compound & system & functional & remark & energy change per molecule added on taking the packing density from 3.63 to 4.15 per nm² (negative if energy is released) [eV] & energy change per molecule added on taking the packing density from 4.15 to 4.84 per nm² (negative if energy is released) [eV] \\
\hline
unmodified aluminum (111) & ordered monolayer of the amine C12H27N (R-NH2 → RNH2*, R = dodecyl) & optB88-vdW on rev-vdW-DF2 geometries & not checked against measurements; a thicker slab binds a little more weakly; a small difference, which magnifies errors & -1.4 & -1.8 \\